{"formula": "tetragonal Ta4RhAu3", "sg": "No. 139", "xc": "PET-OMat-S (machine-learned potential)", "polycrystalline shear modulus in the Voigt-Reuss-Hill approximation [GPa]": 82.83, "E_Hill [GPa]": 218.4, "highest Γ-point phonon frequency of the simulation cell [cm^-1]": 179.8, "energy of mixing ΔE_mix (reference states: TaRh and TaAu, both in space group P4/mmm) [meV/atom]": -6.683, "ν (Hill average)": 0.318, "longitudinal acoustic velocity (polycrystalline average) [km/s]": 4.246}
{"formula": "monoclinic Zn5MgS6", "sg": "No. 12", "xc": "SevenNet-0 (machine-learned potential)", "polycrystalline shear modulus in the Voigt-Reuss-Hill approximation [GPa]": 31.68, "E_Hill [GPa]": 83.99, "ν (Hill average)": 0.326, "longitudinal acoustic velocity (polycrystalline average) [km/s]": 5.245, "transverse acoustic velocity vT in polycrystalline form [km/s]": 2.667, "θD from the mean sound velocity [K]": 346.8}
{"formula": "rhombohedral Al4BAs3Sb2", "sg": "No. 160", "xc": "PBEsol", "polycrystalline shear modulus in the Voigt-Reuss-Hill approximation [GPa]": 31.54, "E_Hill [GPa]": 81.62, "elastic constant C11 [GPa]": 102.9, "elastic constant C12 [GPa]": 46.56, "elastic constant C13 [GPa]": 37.84, "elastic constant C33 [GPa]": 147.6}
{"formula": "tetragonal Ni2WCu", "sg": "No. 123", "xc": "PET-OMAD-S (machine-learned potential)", "polycrystalline shear modulus in the Voigt-Reuss-Hill approximation [GPa]": 84.35, "E_Hill [GPa]": 223.4, "elastic constant C11 [GPa]": 339.8, "elastic constant C12 [GPa]": 148.6, "elastic constant C13 [GPa]": 175.1, "elastic constant C33 [GPa]": 245.5}
{"formula": "orthorhombic MgZr3N", "sg": "No. 47", "xc": "MACE-MPA-0 (machine-learned potential)", "polycrystalline shear modulus in the Voigt-Reuss-Hill approximation [GPa]": 28.28, "E_Hill [GPa]": 77.05, "ν (Hill average)": 0.362, "longitudinal acoustic velocity (polycrystalline average) [km/s]": 4.917, "transverse acoustic velocity vT in polycrystalline form [km/s]": 2.283, "θD from the mean sound velocity [K]": 286.4}
{"formula": "monoclinic Al3Bi2SbO6", "sg": "No. 12", "xc": "MACE-MPA-0 (machine-learned potential)", "polycrystalline shear modulus in the Voigt-Reuss-Hill approximation [GPa]": 57.27, "E_Hill [GPa]": 153.3, "highest Γ-point phonon frequency of the simulation cell [cm^-1]": 583.0, "energy of mixing ΔE_mix (reference states: AlBiO2 and AlSbO2, both in space group C2/m) [meV/atom]": 0.204, "ν (Hill average)": 0.338, "longitudinal acoustic velocity (polycrystalline average) [km/s]": 5.696}
{"formula": "orthorhombic Fe3NiCo2", "sg": "No. 65", "xc": "PET-OMat-S (machine-learned potential)", "polycrystalline shear modulus in the Voigt-Reuss-Hill approximation [GPa]": 56.48, "E_Hill [GPa]": 152.7, "ν (Hill average)": 0.351, "longitudinal acoustic velocity (polycrystalline average) [km/s]": 5.443, "transverse acoustic velocity vT in polycrystalline form [km/s]": 2.606, "θD from the mean sound velocity [K]": 387.1}
{"formula": "rhombohedral NbCo3Si4", "sg": "No. 146", "xc": "PET-OMat-S (machine-learned potential)", "polycrystalline shear modulus in the Voigt-Reuss-Hill approximation [GPa]": 59.76, "E_Hill [GPa]": 159.8, "elastic constant C11 [GPa]": 244.0, "elastic constant C12 [GPa]": 117.9, "elastic constant C13 [GPa]": 122.4, "elastic constant C33 [GPa]": 262.9}